Computed values

When alpha-potassium hydrogen difluoride (uniaxial strain ∥ [100]: +1.5%, transverse dimensions constant) is calculated with PBE, the minimum optical phonon frequency ω_min at the Γ point (imaginary modes negative) is 100.1 cm^-1, the mean clamped-ion dielectric constant is 1.865 and the isotropically averaged refractive index n(λ → ∞) is 1.365. When unstrained KHF2 (I4/mcm) is measured, the refractive index is 1.354 (single crystal, at 589 nm, in the basal plane). We ran MACE-MPA-0 (machine-learned potential) on Ge2Si (Pmn21) (-1.5% uniaxial strain along [001]) and found that its mean atomic volume is 22.1 A^3/atom. We ran PBEsol on a free-standing 2D crystal of WSe2 (tungsten diselenide) (strained +1% along both in-plane axes) and found that its EA is 3.63 eV. We ran PBE on B2 Co5 Ni5 (F-43m) and found that its mean atomic volume is 9.9 A^3/atom. We ran PET-OMat-S (machine-learned potential) on H2 K1 Na1 S2 (Pm) (biaxially strained by -1% in the (001) plane) and found that its mean atomic volume is 21.3 A^3/atom. When MoP2 (C2/m) is calculated with PBE, the density of states within about 0.2 eV of the Fermi energy is 0.227 states/eV per atom. When SiO2 (silica) (P6_222) (-2.4% [1-100] uniaxial strain) is calculated with PBEsol, the theoretical energy band gap is 5.51 eV. When unstrained SiO2 (amorphous, fused silica) is measured, the band gap is 9.0 eV (298 K). We ran PBEsol on Co3 Ir1 (Cmmm) (biaxially strained by +3% in the (001) plane) and found that its mean atomic volume is 12.0 A^3/atom. We ran PET-MAD-S 1.6 (machine-learned potential) on SnSi3C4 (P-43m) (+0.5% uniaxial strain along [111]) and found that its minimum optical phonon frequency ω_min at the Γ point (imaginary modes negative) is 232.0 cm^-1. We ran LDA on Al1 Cr1 F5 (Immm) and found that its density of states within about 0.2 eV of the Fermi energy is 0.207 states/eV per atom, its spin polarisation near the Fermi level is 100 % and its maximum atom-resolved spin moment is 3.953 μB. When Zn6SSe3Te2 (P3m1) (at 4.5 GPa) is calculated with PET-OMat-S (machine-learned potential), the mean atomic volume is 23.2 A^3/atom. When a sheet of ZrS2 is calculated with r2SCAN, the minimum optical phonon frequency ω_min at the Γ point (imaginary modes negative) is 158.3 cm^-1.